First-principles data

With optB88-vdW, we obtain for an Ag_Pd center in BaPd2Al3 [Cmcm, No. 63] (1 out of 8) (remark: doubtful: it includes the strain energy of another functional's geometry) a substitution energy E_sub of 1.36 eV. Calculations on ordered Zr0.5Ti0.5Si [Pmn21, No. 31] with DFT-r2SCAN yield a DOS within ~0.2 eV of E_F of 0.262 states/eV per atom.